{"compound": "SnRbCsBr₃I₃", "space_group": "No. 5", "method": "PBEsol", "remark": "doubtful: the cell and its end members may not have kept one structure", "ΔE_mix vs. Fmm2 Cs₂SnBr₃I₃ and Fmm2 Rb₂SnBr₃I₃ [meV atom⁻¹]": 0.477}